First-principles data

1. Bi₃InMnSc (P4/nmm): r2SCAN+rVV10 density 8.34 g/cm3, E_hull (compound itself excluded from the hull) 142 meV per atom, E_coh per atom 3.17 eV atom⁻¹, Fermi-level density of states 0.47 per eV per atom
2. Y₂LaH₆ (P-62m): r2SCAN net spin moment 0.0 μB per atom
3. NiSi₂Se₅F (C2/m): r2SCAN+rVV10 mean atomic volume 23 Å³/atom
4. Mn3CoP3 (Cmcm): r2SCAN+rVV10 ΔEf -0.6 eV atom⁻¹
5. PtNi₂Fe₄ (P2/m): r2SCAN density 10.47 g/cm3, E_hull (compound itself excluded from the hull) 33 meV per atom, E_coh per atom 4.95 eV atom⁻¹, Fermi-level density of states 0.61 per eV per atom
6. cubic molybdenum monocarbide (Fm-3m): r2SCAN density 8.65 g/cm3, E_coh per atom 6.46 eV atom⁻¹, Fermi-level density of states 0.583 per eV per atom; vs measured: density 9.15 g/cm³ (fcc)
7. Sn₄Mn₈Nb₃Ta (Pm-3m): PBEsol rigidity modulus 106 GPa, Young's modulus E 273 GPa
8. TaTi₇C₈(100) slab (Fm-3m): r2SCAN specific surface energy 1.8 J m⁻²
9. SiTe2 (I-42d): r2SCAN+rVV10 mean atomic volume 33 Å³/atom
10. Sc₂Ge (P-62m), spin-paired calculation: r2SCAN ΔEf -0.7 eV atom⁻¹
11. Mn₅As₂Te₂ (P-4m2): the RPA on the spins' coupling (on r2SCAN+U's orbitals) RPA energy difference ΔE = E(AFM) − E(FM) -344 meV per magnetic atom
12. LiNaTe (P4/nmm): r2SCAN ΔE (half-Heusler) 58 meV per atom